Calculated properties

[r2SCAN] amorphous InGaZnO4 with a low mass density of 4.75 g cm⁻³, In atom (bonded to 5 O; 2.51 Å from the defect) at interstitial H (charge -1; as a hydroxyl; nearest metals Ga at 2.4 Å, In at 2.5 Å, Zn at 2.7 Å, In at 2.9 Å and In at 3.0 Å) (remark: such values missed their lab check, which had only other elements; a learned potential made the glass; metals trap two of the electrons, and in HSE06 such forms are almost never as stable as charge +1): quadrupole coupling constant C_Q of ¹¹⁵In = -173 MHz, EFG asymmetry parameter η = 0.68